DFT results

4H-SiC in P63mc, Sc on C's site, 4H polytype, hexagonal (h) C site, charge +3, 2 unpaired electrons, Sc relaxed off the site, like an interstitial beside a vacancy, no free-carrier scattering, 1e20 defects/cm³
functional: HSE06 (partly with r2SCAN force constants) + T-matrix and Boltzmann transport
remark: the same calculation in r2SCAN missed its lab check on dopants that give free carriers; the defect's scattering is probably a little low; leaves out scattering by the defect's spin or reorientation; from a small supercell, whose images affect the defect strongly
average phonon-defect scattering rate at 2 THz: 0.99 ns⁻¹
average phonon-defect scattering rate at 3 THz: 8.4 ns⁻¹
average phonon-defect scattering rate at 4 THz: 88 ns⁻¹
average phonon-defect scattering rate at 6 THz: 150 ns⁻¹
average phonon-defect scattering rate at 8 THz: 220 ns⁻¹
average phonon-defect scattering rate at 12 THz: 220 ns⁻¹